Q: What does r2SCAN+rVV10 give for a free-standing (001) slab of monoclinic (P21/c) HfO$_{2}$ with 6 cation layers (2 × 1 lateral supercell, no passivation, Be_Hf ×1 and V_O ×1 per 53 Å² cell, dopants in the outermost cation plane) (remark: not checked against measurements)?
A: The mean effective co-ordination number of beryllium is 2.7, the mean distance from Be to its bonded neighbours is 1.597 Å, the ⟨q$_{Bader}$⟩ of Be is 1.73 e, the shortest Be–V_O distance is 2.99 Å and the mean change of the bond vectors well away from the dopants is 0.01 Å.